Relaxed structures from a DFT study of an adlayer of EtCp on Ir(100)

They can include metastable forms and reference structures, such as a clean host or a free molecule. Learned potentials proposed many of the starting structures, and made any amorphous part.

A slab (C35H45Ir125), relaxed in rev-vdW-DF2 with the first 75 atoms held:
205
Lattice="13.643 0 0 0 13.643 0 0 0 27.5" pbc="T T F"
Ir 0 0 6
Ir 2.729 0 6
Ir 5.457 0 6
Ir 8.186 0 6
Ir 10.914 0 6
Ir 0 2.729 6
Ir 2.729 2.729 6
Ir 5.457 2.729 6
Ir 8.186 2.729 6
Ir 10.914 2.729 6
Ir 0 5.457 6
Ir 2.729 5.457 6
Ir 5.457 5.457 6
Ir 8.186 5.457 6
Ir 10.914 5.457 6
Ir 0 8.186 6
Ir 2.729 8.186 6
Ir 5.457 8.186 6
Ir 8.186 8.186 6
Ir 10.914 8.186 6
Ir 0 10.914 6
Ir 2.729 10.914 6
Ir 5.457 10.914 6
Ir 8.186 10.914 6
Ir 10.914 10.914 6
Ir 1.364 1.364 7.929
Ir 4.093 1.364 7.929
Ir 6.822 1.364 7.929
Ir 9.55 1.364 7.929
Ir 12.279 1.364 7.929
Ir 1.364 4.093 7.929
Ir 4.093 4.093 7.929
Ir 6.822 4.093 7.929
Ir 9.55 4.093 7.929
Ir 12.279 4.093 7.929
Ir 1.364 6.822 7.929
Ir 4.093 6.822 7.929
Ir 6.822 6.822 7.929
Ir 9.55 6.822 7.929
Ir 12.279 6.822 7.929
Ir 1.364 9.55 7.929
Ir 4.093 9.55 7.929
Ir 6.822 9.55 7.929
Ir 9.55 9.55 7.929
Ir 12.279 9.55 7.929
Ir 1.364 12.279 7.929
Ir 4.093 12.279 7.929
Ir 6.822 12.279 7.929
Ir 9.55 12.279 7.929
Ir 12.279 12.279 7.929
Ir 0 0 9.859
Ir 2.729 0 9.859
Ir 5.457 0 9.859
Ir 8.186 0 9.859
Ir 10.914 0 9.859
Ir 0 2.729 9.859
Ir 2.729 2.729 9.859
Ir 5.457 2.729 9.859
Ir 8.186 2.729 9.859
Ir 10.914 2.729 9.859
Ir 0 5.457 9.859
Ir 2.729 5.457 9.859
Ir 5.457 5.457 9.859
Ir 8.186 5.457 9.859
Ir 10.914 5.457 9.859
Ir 0 8.186 9.859
Ir 2.729 8.186 9.859
Ir 5.457 8.186 9.859
Ir 8.186 8.186 9.859
Ir 10.914 8.186 9.859
Ir 0 10.914 9.859
Ir 2.729 10.914 9.859
Ir 5.457 10.914 9.859
Ir 8.186 10.914 9.859
Ir 10.914 10.914 9.859
Ir 6.83 1.349 11.81
Ir 1.373 1.369 11.823
Ir 4.086 1.37 11.788
Ir 9.564 1.37 11.819
Ir 12.276 1.372 11.809
Ir 1.373 4.077 11.81
Ir 4.107 4.098 11.819
Ir 6.818 4.101 11.809
Ir 9.559 4.097 11.823
Ir 12.272 4.099 11.788
Ir 1.361 6.829 11.809
Ir 4.102 6.826 11.823
Ir 6.815 6.828 11.788
Ir 9.558 6.806 11.81
Ir 12.293 6.827 11.819
Ir 4.101 9.534 11.811
Ir 1.358 9.556 11.788
Ir 6.835 9.556 11.819
Ir 9.547 9.558 11.809
Ir 12.288 9.554 11.822
Ir 1.378 12.285 11.819
Ir 4.09 12.287 11.809
Ir 6.831 12.283 11.823
Ir 9.544 12.285 11.788
Ir 12.287 12.263 11.81
Ir 13.631 0.003 13.616
Ir 8.174 2.731 13.616
Ir 2.717 5.46 13.616
Ir 10.903 8.189 13.616
Ir 5.446 10.917 13.616
Ir 5.438 0.003 13.655
Ir 8.206 0.04 13.703
Ir 5.463 2.694 13.66
Ir 10.905 2.706 13.707
Ir 13.624 2.731 13.655
Ir 2.749 2.769 13.703
Ir 0.006 5.422 13.66
Ir 5.448 5.435 13.707
Ir 8.166 5.46 13.655
Ir 10.935 5.497 13.703
Ir 2.709 8.188 13.655
Ir 5.478 8.226 13.703
Ir 8.192 8.151 13.66
Ir 13.634 8.163 13.707
Ir 2.735 10.879 13.66
Ir 8.177 10.892 13.706
Ir 10.895 10.917 13.655
Ir 0.02 10.954 13.703
Ir 2.72 13.621 13.707
Ir 10.921 13.608 13.66
C 4.926 0.591 15.646
C 4.902 2.101 15.637
C 13.111 3.318 15.646
C 13.088 4.829 15.637
C 7.655 6.048 15.646
C 7.632 7.558 15.637
C 2.198 8.775 15.646
C 2.174 10.286 15.637
C 10.382 11.505 15.645
C 10.359 13.015 15.637
C 3.509 0.137 15.725
C 2.659 1.305 15.738
C 3.459 2.533 15.73
C 11.694 2.866 15.724
C 10.845 4.034 15.738
C 11.646 5.261 15.73
C 6.238 5.596 15.724
C 5.389 6.764 15.738
C 6.19 7.991 15.731
C 0.781 8.322 15.724
C 13.574 9.49 15.738
C 0.731 10.718 15.73
C 8.965 11.052 15.724
C 8.117 12.22 15.738
C 8.917 13.448 15.731
H 1.625 1.286 16.082
H 9.811 4.015 16.081
H 4.355 6.746 16.082
H 12.541 9.472 16.082
H 7.083 12.202 16.081
H 5.638 0.108 16.329
H 11.429 1.95 16.255
H 5.608 2.594 16.322
H 0.18 2.836 16.329
H 5.972 4.68 16.256
H 0.152 5.322 16.322
H 8.367 5.565 16.328
H 0.516 7.406 16.255
H 8.339 8.05 16.322
H 2.91 8.293 16.329
H 6.389 10.03 16.347
H 8.7 10.136 16.255
H 2.88 10.779 16.322
H 11.094 11.022 16.329
H 3.244 12.864 16.256
H 11.067 13.507 16.322
H 9.119 1.841 16.352
H 3.662 4.569 16.352
H 11.848 7.298 16.353
H 0.933 12.754 16.353
H 7.489 1.207 16.519
H 2.032 3.936 16.518
H 10.218 6.665 16.517
H 4.762 9.393 16.52
H 12.946 12.119 16.52
C 8.55 0.948 16.657
C 3.092 3.676 16.656
C 11.278 6.404 16.656
C 5.823 9.136 16.655
C 0.364 11.86 16.658
C 8.817 0.617 18.132
C 3.359 3.345 18.132
C 11.544 6.072 18.132
C 6.096 8.809 18.131
C 0.631 11.528 18.133
H 9.878 0.381 18.308
H 4.419 3.108 18.308
H 12.604 5.836 18.309
H 7.158 8.578 18.304
H 1.692 11.293 18.308
H 2.765 2.476 18.456
H 10.949 5.204 18.456
H 5.507 7.938 18.459
H 0.038 10.659 18.457
H 8.224 13.39 18.457
H 8.55 1.468 18.776
H 3.092 4.196 18.776
H 11.277 6.924 18.776
H 5.828 9.661 18.774
H 0.365 12.379 18.777

A slab (C35H45Ir125), relaxed in rev-vdW-DF2 with the first 75 atoms held:
205
Lattice="13.643 0 0 0 13.643 0 0 0 27.5" pbc="T T F"
Ir 0 0 6
Ir 2.729 0 6
Ir 5.457 0 6
Ir 8.186 0 6
Ir 10.914 0 6
Ir 0 2.729 6
Ir 2.729 2.729 6
Ir 5.457 2.729 6
Ir 8.186 2.729 6
Ir 10.914 2.729 6
Ir 0 5.457 6
Ir 2.729 5.457 6
Ir 5.457 5.457 6
Ir 8.186 5.457 6
Ir 10.914 5.457 6
Ir 0 8.186 6
Ir 2.729 8.186 6
Ir 5.457 8.186 6
Ir 8.186 8.186 6
Ir 10.914 8.186 6
Ir 0 10.914 6
Ir 2.729 10.914 6
Ir 5.457 10.914 6
Ir 8.186 10.914 6
Ir 10.914 10.914 6
Ir 1.364 1.364 7.929
Ir 4.093 1.364 7.929
Ir 6.822 1.364 7.929
Ir 9.55 1.364 7.929
Ir 12.279 1.364 7.929
Ir 1.364 4.093 7.929
Ir 4.093 4.093 7.929
Ir 6.822 4.093 7.929
Ir 9.55 4.093 7.929
Ir 12.279 4.093 7.929
Ir 1.364 6.822 7.929
Ir 4.093 6.822 7.929
Ir 6.822 6.822 7.929
Ir 9.55 6.822 7.929
Ir 12.279 6.822 7.929
Ir 1.364 9.55 7.929
Ir 4.093 9.55 7.929
Ir 6.822 9.55 7.929
Ir 9.55 9.55 7.929
Ir 12.279 9.55 7.929
Ir 1.364 12.279 7.929
Ir 4.093 12.279 7.929
Ir 6.822 12.279 7.929
Ir 9.55 12.279 7.929
Ir 12.279 12.279 7.929
Ir 0 0 9.859
Ir 2.729 0 9.859
Ir 5.457 0 9.859
Ir 8.186 0 9.859
Ir 10.914 0 9.859
Ir 0 2.729 9.859
Ir 2.729 2.729 9.859
Ir 5.457 2.729 9.859
Ir 8.186 2.729 9.859
Ir 10.914 2.729 9.859
Ir 0 5.457 9.859
Ir 2.729 5.457 9.859
Ir 5.457 5.457 9.859
Ir 8.186 5.457 9.859
Ir 10.914 5.457 9.859
Ir 0 8.186 9.859
Ir 2.729 8.186 9.859
Ir 5.457 8.186 9.859
Ir 8.186 8.186 9.859
Ir 10.914 8.186 9.859
Ir 0 10.914 9.859
Ir 2.729 10.914 9.859
Ir 5.457 10.914 9.859
Ir 8.186 10.914 9.859
Ir 10.914 10.914 9.859
Ir 4.101 1.342 11.822
Ir 1.364 1.363 11.79
Ir 6.82 1.36 11.815
Ir 9.547 1.369 11.804
Ir 12.283 1.376 11.816
Ir 1.372 4.085 11.807
Ir 4.087 4.09 11.815
Ir 6.824 4.099 11.817
Ir 9.549 4.106 11.785
Ir 12.273 4.088 11.811
Ir 1.369 6.822 11.802
Ir 4.101 6.827 11.793
Ir 6.833 6.801 11.831
Ir 9.575 6.832 11.83
Ir 12.276 6.824 11.81
Ir 1.363 9.544 11.798
Ir 4.102 9.549 11.819
Ir 6.802 9.54 11.817
Ir 9.556 9.559 11.819
Ir 12.272 9.551 11.788
Ir 1.361 12.285 11.814
Ir 4.1 12.274 11.823
Ir 6.814 12.285 11.784
Ir 9.559 12.271 11.806
Ir 12.297 12.289 11.823
Ir 10.905 0.008 13.614
Ir 5.449 2.738 13.624
Ir 8.195 2.739 13.638
Ir 0.008 5.452 13.617
Ir 8.183 8.197 13.616
Ir 13.631 8.18 13.647
Ir 2.714 10.912 13.618
Ir 8.197 13.622 13.649
Ir 2.727 0.004 13.655
Ir 5.463 0.049 13.749
Ir 0.023 2.74 13.655
Ir 2.714 2.703 13.689
Ir 10.879 2.724 13.683
Ir 5.418 5.448 13.674
Ir 10.948 5.423 13.664
Ir 2.73 5.48 13.66
Ir 8.17 5.481 13.743
Ir 2.709 8.189 13.654
Ir 5.502 8.181 13.748
Ir 10.889 8.173 13.735
Ir 0.001 10.867 13.666
Ir 5.468 10.909 13.673
Ir 8.166 10.932 13.654
Ir 10.942 10.946 13.681
Ir 13.608 13.626 13.731
C 0.604 2.266 15.645
C 8.746 3.2 15.633
C 3.309 6.121 15.623
C 13.139 8.729 15.649
C 13.052 10.234 15.628
C 7.636 11.572 15.628
C 7.705 13.083 15.65
C 2.349 0.602 15.656
C 0.002 0.918 15.749
C 2.109 2.097 15.682
C 10.256 3.287 15.679
C 10.588 4.76 15.661
C 4.813 6.006 15.656
C 2.979 7.577 15.668
C 4.238 8.307 15.737
C 10.841 9.334 15.748
C 11.588 10.609 15.706
C 6.186 11.209 15.67
C 5.421 12.447 15.743
C 8.218 4.58 15.761
C 9.321 5.498 15.764
C 5.364 7.399 15.79
C 11.747 8.219 15.752
C 1.041 13.579 15.758
C 6.301 13.594 15.784
H 9.276 6.521 16.134
H 4.269 9.337 16.087
H 9.815 9.284 16.116
H 4.399 12.457 16.118
H 0.937 12.569 16.148
H 12.66 0.755 16.178
H 6.364 2.064 16.2
H 7.258 4.779 16.238
H 11.528 7.27 16.242
H 3.156 0.22 16.287
H 8.305 2.426 16.271
H 0.206 3.071 16.279
H 11.45 5.083 16.261
H 5.216 5.237 16.332
H 2.749 5.487 16.315
H 2.13 7.923 16.263
H 0.239 8.276 16.316
H 5.88 10.36 16.285
H 0.076 10.751 16.334
H 8.296 11.036 16.325
H 8.469 13.535 16.297
H 7.357 6.978 16.411
H 11.811 12.604 16.424
H 6.941 8.677 16.518
H 10.158 12.012 16.509
H 4.871 1.267 16.643
H 3.846 3.035 16.614
C 5.961 1.14 16.65
H 10.638 1.416 16.67
C 6.548 7.663 16.692
C 11.205 11.718 16.67
C 10.87 2.487 16.819
H 11.961 2.593 16.791
C 2.773 2.881 16.811
H 2.313 3.879 16.821
C 6.445 0.98 18.098
C 11.415 11.326 18.14
H 7.542 0.904 18.157
C 2.561 2.243 18.192
C 10.373 2.94 18.201
C 6.191 7.481 18.174
H 3.074 1.274 18.284
H 9.283 2.828 18.304
H 12.461 11.048 18.338
H 1.491 2.074 18.39
H 10.617 3.998 18.385
H 5.815 6.465 18.374
H 10.782 10.468 18.417
H 5.411 8.193 18.486
H 6.022 0.072 18.558
H 6.135 1.844 18.705
H 7.074 7.644 18.81
H 11.158 12.164 18.805
H 10.848 2.345 18.996
H 2.95 2.901 18.984

A slab (C35H45Ir125), relaxed in rev-vdW-DF2 with the first 75 atoms held:
205
Lattice="13.643 0 0 0 13.643 0 0 0 27.5" pbc="T T F"
Ir 0 0 6
Ir 2.729 0 6
Ir 5.457 0 6
Ir 8.186 0 6
Ir 10.914 0 6
Ir 0 2.729 6
Ir 2.729 2.729 6
Ir 5.457 2.729 6
Ir 8.186 2.729 6
Ir 10.914 2.729 6
Ir 0 5.457 6
Ir 2.729 5.457 6
Ir 5.457 5.457 6
Ir 8.186 5.457 6
Ir 10.914 5.457 6
Ir 0 8.186 6
Ir 2.729 8.186 6
Ir 5.457 8.186 6
Ir 8.186 8.186 6
Ir 10.914 8.186 6
Ir 0 10.914 6
Ir 2.729 10.914 6
Ir 5.457 10.914 6
Ir 8.186 10.914 6
Ir 10.914 10.914 6
Ir 1.364 1.364 7.929
Ir 4.093 1.364 7.929
Ir 6.822 1.364 7.929
Ir 9.55 1.364 7.929
Ir 12.279 1.364 7.929
Ir 1.364 4.093 7.929
Ir 4.093 4.093 7.929
Ir 6.822 4.093 7.929
Ir 9.55 4.093 7.929
Ir 12.279 4.093 7.929
Ir 1.364 6.822 7.929
Ir 4.093 6.822 7.929
Ir 6.822 6.822 7.929
Ir 9.55 6.822 7.929
Ir 12.279 6.822 7.929
Ir 1.364 9.55 7.929
Ir 4.093 9.55 7.929
Ir 6.822 9.55 7.929
Ir 9.55 9.55 7.929
Ir 12.279 9.55 7.929
Ir 1.364 12.279 7.929
Ir 4.093 12.279 7.929
Ir 6.822 12.279 7.929
Ir 9.55 12.279 7.929
Ir 12.279 12.279 7.929
Ir 0 0 9.859
Ir 2.729 0 9.859
Ir 5.457 0 9.859
Ir 8.186 0 9.859
Ir 10.914 0 9.859
Ir 0 2.729 9.859
Ir 2.729 2.729 9.859
Ir 5.457 2.729 9.859
Ir 8.186 2.729 9.859
Ir 10.914 2.729 9.859
Ir 0 5.457 9.859
Ir 2.729 5.457 9.859
Ir 5.457 5.457 9.859
Ir 8.186 5.457 9.859
Ir 10.914 5.457 9.859
Ir 0 8.186 9.859
Ir 2.729 8.186 9.859
Ir 5.457 8.186 9.859
Ir 8.186 8.186 9.859
Ir 10.914 8.186 9.859
Ir 0 10.914 9.859
Ir 2.729 10.914 9.859
Ir 5.457 10.914 9.859
Ir 8.186 10.914 9.859
Ir 10.914 10.914 9.859
Ir 4.096 1.349 11.834
Ir 6.793 1.346 11.83
Ir 1.364 1.357 11.829
Ir 9.547 1.367 11.81
Ir 12.29 1.357 11.79
Ir 1.36 4.087 11.806
Ir 4.099 4.098 11.803
Ir 6.834 4.092 11.785
Ir 9.549 4.083 11.813
Ir 12.287 4.088 11.805
Ir 1.372 6.825 11.789
Ir 4.083 6.817 11.812
Ir 6.827 6.816 11.806
Ir 9.534 6.809 11.822
Ir 12.275 6.833 11.813
Ir 1.357 9.543 11.816
Ir 4.066 9.531 11.807
Ir 9.559 9.546 11.786
Ir 12.268 9.541 11.824
Ir 6.821 9.553 11.795
Ir 1.352 12.303 11.818
Ir 4.098 12.285 11.788
Ir 6.807 12.284 11.822
Ir 9.552 12.276 11.813
Ir 12.256 12.272 11.823
Ir 8.19 0.002 13.625
Ir 2.742 2.742 13.624
Ir 5.471 5.457 13.639
Ir 10.931 5.452 13.616
Ir 5.467 8.187 13.606
Ir 0.005 10.916 13.615
Ir 2.732 10.937 13.641
Ir 5.432 10.887 13.629
Ir 8.192 10.916 13.638
Ir 10.903 0.038 13.669
Ir 8.165 2.707 13.658
Ir 10.943 2.727 13.654
Ir 0.006 2.753 13.674
Ir 5.472 2.774 13.666
Ir 2.711 5.447 13.658
Ir 0.016 5.482 13.662
Ir 8.224 5.482 13.742
Ir 10.882 8.146 13.703
Ir 8.174 8.229 13.656
Ir 13.635 8.182 13.664
Ir 10.922 10.936 13.725
Ir 2.743 13.623 13.679
Ir 13.628 13.599 13.73
Ir 5.478 0.036 13.832
Ir 2.774 8.188 13.75
C 11.518 2.159 15.636
C 6.132 3.427 15.6
C 5.974 4.917 15.638
C 0.661 6.059 15.629
C 8.698 8.858 15.628
C 8.649 10.363 15.644
C 4.861 11.21 15.632
C 3.369 11.429 15.61
C 11.445 0.648 15.651
C 0.087 1.285 15.725
C 12.967 2.522 15.688
C 7.605 3.104 15.682
C 8.294 4.416 15.742
C 2.172 5.956 15.66
C 0.329 7.522 15.665
C 1.59 8.253 15.75
C 10.147 8.44 15.718
C 10.929 9.688 15.742
C 10.056 10.835 15.738
C 3.149 12.918 15.669
C 12.852 0.129 15.763
C 7.336 5.485 15.762
C 2.713 7.349 15.798
C 5.486 12.545 15.765
C 4.465 13.55 15.922
H 1.121 1.258 16.056
H 9.313 4.496 16.123
H 1.631 9.276 16.122
H 11.955 9.716 16.108
H 3.353 2.495 16.156
H 7.512 6.455 16.226
H 4.842 7.318 16.156
H 5.265 10.393 16.243
H 10.302 11.77 16.244
H 6.476 12.655 16.212
H 10.696 0.209 16.327
H 10.857 2.701 16.326
H 5.486 2.896 16.294
H 13.299 3.391 16.263
H 2.595 5.176 16.309
H 5.187 5.306 16.294
H 0.112 5.415 16.331
H 13.134 7.861 16.279
H 8 8.36 16.318
H 2.777 10.834 16.322
H 7.906 10.836 16.3
H 2.319 13.252 16.301
H 7.484 1.104 16.44
H 12.524 11.751 16.369
H 9.096 1.781 16.5
H 9.776 6.492 16.49
H 11.476 6.908 16.495
H 0.551 12.265 16.51
C 3.921 7.685 16.644
C 8.04 2.029 16.665
C 10.474 7.318 16.688
H 4.017 8.78 16.677
C 13.157 12.598 16.668
C 4.567 0.902 17.053
H 5.58 1.313 17.091
C 3.507 2 17.136
H 2.538 1.595 17.463
H 3.798 2.767 17.873
H 4.482 0.28 17.969
C 7.839 2.455 18.127
H 3.776 6.041 18.092
C 3.811 7.141 18.075
C 12.935 12.937 18.149
C 10.358 7.763 18.153
H 6.796 2.745 18.33
H 11.897 13.253 18.339
H 8.473 3.321 18.376
H 9.356 8.166 18.371
H 11.092 8.549 18.391
H 13.597 0.112 18.473
H 2.899 7.511 18.57
H 4.677 7.457 18.675
H 8.102 1.637 18.814
H 10.537 6.916 18.833
H 13.142 12.062 18.784

A slab (C42H54Ir125), relaxed in rev-vdW-DF2 with the first 75 atoms held:
221
Lattice="13.643 0 0 0 13.643 0 0 0 27.5" pbc="T T F"
Ir 0 0 6
Ir 2.729 0 6
Ir 5.457 0 6
Ir 8.186 0 6
Ir 10.914 0 6
Ir 0 2.729 6
Ir 2.729 2.729 6
Ir 5.457 2.729 6
Ir 8.186 2.729 6
Ir 10.914 2.729 6
Ir 0 5.457 6
Ir 2.729 5.457 6
Ir 5.457 5.457 6
Ir 8.186 5.457 6
Ir 10.914 5.457 6
Ir 0 8.186 6
Ir 2.729 8.186 6
Ir 5.457 8.186 6
Ir 8.186 8.186 6
Ir 10.914 8.186 6
Ir 0 10.914 6
Ir 2.729 10.914 6
Ir 5.457 10.914 6
Ir 8.186 10.914 6
Ir 10.914 10.914 6
Ir 1.364 1.364 7.929
Ir 4.093 1.364 7.929
Ir 6.822 1.364 7.929
Ir 9.55 1.364 7.929
Ir 12.279 1.364 7.929
Ir 1.364 4.093 7.929
Ir 4.093 4.093 7.929
Ir 6.822 4.093 7.929
Ir 9.55 4.093 7.929
Ir 12.279 4.093 7.929
Ir 1.364 6.822 7.929
Ir 4.093 6.822 7.929
Ir 6.822 6.822 7.929
Ir 9.55 6.822 7.929
Ir 12.279 6.822 7.929
Ir 1.364 9.55 7.929
Ir 4.093 9.55 7.929
Ir 6.822 9.55 7.929
Ir 9.55 9.55 7.929
Ir 12.279 9.55 7.929
Ir 1.364 12.279 7.929
Ir 4.093 12.279 7.929
Ir 6.822 12.279 7.929
Ir 9.55 12.279 7.929
Ir 12.279 12.279 7.929
Ir 0 0 9.859
Ir 2.729 0 9.859
Ir 5.457 0 9.859
Ir 8.186 0 9.859
Ir 10.914 0 9.859
Ir 0 2.729 9.859
Ir 2.729 2.729 9.859
Ir 5.457 2.729 9.859
Ir 8.186 2.729 9.859
Ir 10.914 2.729 9.859
Ir 0 5.457 9.859
Ir 2.729 5.457 9.859
Ir 5.457 5.457 9.859
Ir 8.186 5.457 9.859
Ir 10.914 5.457 9.859
Ir 0 8.186 9.859
Ir 2.729 8.186 9.859
Ir 5.457 8.186 9.859
Ir 8.186 8.186 9.859
Ir 10.914 8.186 9.859
Ir 0 10.914 9.859
Ir 2.729 10.914 9.859
Ir 5.457 10.914 9.859
Ir 8.186 10.914 9.859
Ir 10.914 10.914 9.859
Ir 4.101 1.349 11.796
Ir 1.333 1.355 11.803
Ir 6.775 1.374 11.844
Ir 9.555 1.374 11.811
Ir 12.274 1.374 11.811
Ir 1.359 4.073 11.804
Ir 4.119 4.065 11.802
Ir 6.815 4.085 11.797
Ir 9.548 4.098 11.793
Ir 12.287 4.106 11.776
Ir 1.345 6.812 11.824
Ir 4.107 6.825 11.805
Ir 6.826 6.821 11.821
Ir 9.553 6.837 11.805
Ir 12.306 6.834 11.811
Ir 1.361 9.537 11.791
Ir 4.103 9.532 11.8
Ir 6.836 9.547 11.781
Ir 9.562 9.567 11.799
Ir 12.307 9.564 11.824
Ir 1.333 12.257 11.805
Ir 4.099 12.26 11.819
Ir 6.787 12.296 11.824
Ir 9.536 12.291 11.805
Ir 12.265 12.281 11.782
Ir 8.15 0.031 13.605
Ir 2.71 2.735 13.613
Ir 10.93 2.797 13.649
Ir 2.758 5.418 13.583
Ir 10.957 5.482 13.63
Ir 10.938 8.206 13.615
Ir 2.725 10.867 13.625
Ir 8.22 10.937 13.65
Ir 10.934 10.944 13.644
Ir 2.672 13.593 13.603
Ir 13.591 13.621 13.645
Ir 8.168 2.746 13.66
Ir 13.621 2.724 13.665
Ir 5.438 5.422 13.674
Ir 0.056 5.478 13.719
Ir 8.254 5.476 13.656
Ir 2.793 8.11 13.703
Ir 5.523 8.193 13.662
Ir 8.237 8.218 13.688
Ir 13.641 8.239 13.71
Ir 5.443 10.876 13.67
Ir 10.809 0.073 13.759
Ir 5.453 13.607 13.835
Ir 5.401 2.696 14.002
Ir 0.016 10.969 14.066
C 2.865 1.366 15.473
C 11.525 3.479 15.602
C 11.529 4.99 15.614
C 7.072 5.68 15.589
C 6.234 8.729 15.635
C 2.559 10.171 15.614
C 11.179 11.626 15.634
C 12.967 13.296 15.649
C 2.909 13.537 15.632
C 4.25 1.899 15.686
C 12.973 3.053 15.691
C 7.843 3.443 15.653
C 6.344 3.465 15.746
C 5.859 4.883 15.703
C 8.259 4.867 15.681
C 12.947 5.402 15.749
C 1.747 7.94 15.715
C 2.942 8.739 15.726
C 0.535 8.787 15.738
C 7.758 8.804 15.728
C 5.72 10.123 15.672
C 1.074 10.198 15.733
C 8.088 10.265 15.654
C 6.855 11.014 15.66
C 12.665 11.821 15.73
C 11.649 0.3 15.758
H 7.051 6.719 15.835
C 10.589 12.981 15.801
C 4.324 13.178 15.769
C 5.134 0.705 15.93
C 0.135 4.249 15.888
H 6.79 12.054 15.947
H 2.014 1.855 15.952
H 1.742 6.9 16.028
H 2.226 3.799 16.083
H 11.499 1.275 16.203
H 9.139 5.208 16.222
H 10.292 7.736 16.165
H 3.846 8.4 16.228
H 8.944 10.632 16.217
H 4.616 12.229 16.211
H 8.481 12.828 16.16
H 2.139 12.998 16.191
H 0.123 0.018 16.316
H 13.239 2.166 16.27
H 8.371 2.761 16.335
H 10.818 3.019 16.31
H 10.843 5.488 16.311
H 13.224 6.318 16.258
H 5.761 8.03 16.34
H 4.843 10.352 16.273
H 10.792 10.827 16.281
H 3.07 10.882 16.279
H 4.432 6.325 16.422
H 4.234 2.678 16.453
H 12.409 7.776 16.54
H 9.196 0.733 16.571
H 5.995 2.929 16.625
H 3.946 4.658 16.634
H 0.817 10.754 16.641
C 9.366 13.289 16.616
C 1.42 4.268 16.666
C 4.81 5.33 16.706
H 13.014 11.4 16.679
H 7.056 1.302 16.79
H 1.733 5.311 16.814
C 13.101 8.582 16.798
H 12.474 9.483 16.8
C 6.19 0.673 17.017
C 8.356 8.195 17.01
C 9.872 8.171 17.091
H 6.578 13.293 17.101
H 7.983 7.183 17.203
H 10.3 9.177 17.197
H 7.952 8.811 17.843
H 1.06 2.526 17.959
C 1.279 3.601 18.042
H 10.215 7.579 17.954
C 5.337 5.361 18.149
C 9.518 12.847 18.078
C 0.038 8.354 18.199
H 9.648 11.757 18.164
H 6.137 6.107 18.267
H 0.585 7.399 18.261
C 5.593 1.032 18.388
H 5.221 2.067 18.427
H 5.747 4.385 18.452
H 0.742 9.155 18.477
H 10.394 13.327 18.544
H 4.749 0.368 18.631
H 2.215 3.708 18.611
H 0.468 4.064 18.627
H 8.628 13.124 18.664
H 4.53 5.621 18.852
H 12.88 8.332 18.954
H 6.352 0.921 19.178
